DFT results

HfZrO4 in Pc, La on Hf's site next to W on Hf's site, polar orthorhombic phase, Hf and Zr in alternate (001) planes, charge -2, spin 3/2, about C1 symmetry, nucleus: Zr with 7 O at 2.08 to 2.22 Å, 3.43 Å from the atom with the most spin
functional: DD-PBE0 on HSE06 geometries
remark: hardly checked against measurements for such a metal; the isotropic part lacks core polarization
⁹¹Zr anisotropic hyperfine coupling constant b (A∥ = a + 2b): -0.36 MHz

monoclinic ZrO2 in P21/c, Ta on Zr's site next to a vacancy of O, charge 0, spin 1/2, on the O site with 4 Zr at a mean 2.21 Å, about C1 symmetry, nucleus: Zr with 7 O at 2.05 to 2.27 Å, 3.42 Å from the atom with the most spin
functional: DD-PBE0 on HSE06 geometries
remark: hardly checked against measurements for such a metal; the isotropic part lacks core polarization
⁹¹Zr anisotropic hyperfine coupling constant b (A∥ = a + 2b): 0.40 MHz